Calculated properties

We ran DFT (LDA) on the (111) facet of fluorite-type Al₂Cu (slab thickness = 16.5 Å) and found that its electronic DOS in a window of about ±0.2 eV centered on the Fermi energy is 0.423 states/eV per atom.
We ran PBE+D3(BJ) on TaMoSe₄ (Cm, No. 8) and found that its electronic DOS in a window of about ±0.2 eV centered on the Fermi energy is 0.529 states/eV per atom.
We ran DFT-PBEsol on Ta₃Ga₂ (P4/mbm, No. 127) and found that its electronic DOS in a window of about ±0.2 eV centered on the Fermi energy is 0.316 states/eV per atom.
We ran DFT (LDA) on the (100) facet of Sc₂Ni₂Sn (P4/mbm, No. 127) (slab thickness = 3.5 Å) and found that its electronic DOS in a window of about ±0.2 eV centered on the Fermi energy is 0.629 states/eV per atom.
When a (10-10)-oriented film of nickel (Ni) (thickness ≈ 9 Å, Au substituted for the outermost Ni) is calculated with revPBE, the electronic DOS in a window of about ±0.2 eV centered on the Fermi energy is 1.586 states/eV per atom, the spin polarisation near the Fermi level is -80.22 % and the largest on-site spin moment is 0.695 μB.
When a (010)-oriented film of CoFe (film thickness ~8 Å, {110}-oriented with respect to the parent cubic axes, Al in place of the outermost Fe) is calculated with DFT-PBEsol, the electronic DOS in a window of about ±0.2 eV centered on the Fermi energy is 0.927 states/eV per atom, the spin polarisation near the Fermi level is -50.17 % and the largest on-site spin moment is 2.348 μB.
We ran DFT-PBEsol on the (11-20) facet of chromium gallium carbide MAX phase (slab thickness = 4.3 Å) (remark: doubtful) and found that its electronic DOS in a window of about ±0.2 eV centered on the Fermi energy is 1.208 states/eV per atom.
When the (100) surface of Nb2C (Pnma) (5.4 Å film) is calculated with DFT-PBEsol, the electronic DOS in a window of about ±0.2 eV centered on the Fermi energy is 0.975 states/eV per atom.
We ran DFT-r2SCAN on the (001) facet of C49 zirconium disilicide (slab thickness = 5.5 Å) and found that its electronic DOS in a window of about ±0.2 eV centered on the Fermi energy is 0.436 states/eV per atom.
We ran rev-vdW-DF2 on the (100) surface of GeSi2C2Sn (Imm2) (9.3 Å film) and found that its electronic DOS in a window of about ±0.2 eV centered on the Fermi energy is 0.239 states/eV per atom.
When the (101) facet of ScMo₂Ga₄ (I4/mmm, No. 139) (slab thickness = 12.3 Å) is calculated with DFT-PBE, the electronic DOS in a window of about ±0.2 eV centered on the Fermi energy is 0.417 states/eV per atom.
When the (010) surface of CoNiGeSi (Pmc21) (11.5 Å film) is calculated with DFT-PBE, the electronic DOS in a window of about ±0.2 eV centered on the Fermi energy is 0.355 states/eV per atom.
When a (100)-oriented film of vanadium(IV) oxide (VO₂) (thickness ≈ 11 Å, Se substituted for the outermost O) is calculated with DFT-PBEsol, the electronic DOS in a window of about ±0.2 eV centered on the Fermi energy is 0.469 states/eV per atom, the spin polarisation near the Fermi level is 81.36 % and the largest on-site spin moment is 1.313 μB.
We ran DFT-PBEsol on the (10-10) facet of PtAu (R-3m, No. 166) (slab thickness = 6.6 Å) (remark: doubtful) and found that its electronic DOS in a window of about ±0.2 eV centered on the Fermi energy is 0.882 states/eV per atom.
We ran rVV10 on the (10-11) surface of Mo2N (R-3m) (12.3 Å film) and found that its electronic DOS in a window of about ±0.2 eV centered on the Fermi energy is 0.635 states/eV per atom.
We ran DFT (LDA) on CoAgAl2 (P4/mmm) and found that its electronic DOS in a window of about ±0.2 eV centered on the Fermi energy is 0.453 states/eV per atom, its Fermi velocity averaged over the Fermi surface is 5.018 10⁵ m/s, its spin polarisation near the Fermi level is -4.29 % and its largest on-site spin moment is 0.405 μB.
We ran DFT (LDA) on the (001) facet of iron diantimonide (FeSb₂) (Pnnm, No. 58) (slab thickness = 4.7 Å) (remark: doubtful) and found that its electronic DOS in a window of about ±0.2 eV centered on the Fermi energy is 1.148 states/eV per atom.
We ran DFT-PBEsol on GaNbSi₂ (P2₁, No. 4) and found that its electronic DOS in a window of about ±0.2 eV centered on the Fermi energy is 0.330 states/eV per atom.
We ran DFT-PBE on the (001) surface of FeB (Cmcm) (10.3 Å film) and found that its electronic DOS in a window of about ±0.2 eV centered on the Fermi energy is 0.774 states/eV per atom, its spin polarisation near the Fermi level is -52.30 % and its largest on-site spin moment is 1.785 μB.
When a nanosheet of TiSnS₂Se₂ (P2/m, No. 10) (2 layers thick) is calculated with PBE+D3(BJ), the electronic DOS in a window of about ±0.2 eV centered on the Fermi energy is 0.227 states/eV per atom.
When Si₃C₂Ge (I-4m2, No. 119) is calculated with DFT-PBE, the electronic DOS in a window of about ±0.2 eV centered on the Fermi energy is 0.201 states/eV per atom.
When the (110) facet of TiTaRu₂ (P4/mmm, No. 123) (slab thickness = 6.6 Å) is calculated with DFT (LDA), the electronic DOS in a window of about ±0.2 eV centered on the Fermi energy is 0.773 states/eV per atom.
We ran DFT-PBE on the (0001) facet of TaGeSi (P3₂12, No. 153) (slab thickness = 4.4 Å) and found that its electronic DOS in a window of about ±0.2 eV centered on the Fermi energy is 0.588 states/eV per atom.
When the (10-10) facet of tungsten mononitride (WN) (P6₃/mmc, No. 194) (slab thickness = 7.3 Å) is calculated with DFT-PBEsol, the electronic DOS in a window of about ±0.2 eV centered on the Fermi energy is 0.439 states/eV per atom.